Computed values

Formula	Symmetry	Theory	Remark	E_form [eV per atom]
Nb2Se	P4/nmm	r²SCAN	doubtful: it includes the strain energy of another functional's geometry	-0.62
Hf5In	P-62m	r2SCAN+D3(BJ)	doubtful: it includes the strain energy of another functional's geometry	-0.09
HfZr2Zn3	No. 123	SOGGA	doubtful: it includes the strain energy of another functional's geometry	-0.27
VMoSi4	No. 67	HSE06	-	-0.50